compound & space group & system & theory & remark & top optical phonon [cm⁻¹] \\
\hline
Pb3Sn3SeS5 & Cm & +1.5% biaxial strain in the (100) plane & PBEsol & without LO-TO splitting & 224 \\
Au2In2BiSb & P-4m2 & +1% biaxial strain in the (001) plane & HSE06 & without LO-TO splitting & 128 \\
ordered GeS0.5SeTe0.5 & P3m1 & - & rVV10 & without LO-TO splitting & 320 \\
TaWMo2P4 & Amm2 & - & PBEsol & without LO-TO splitting & 444 \\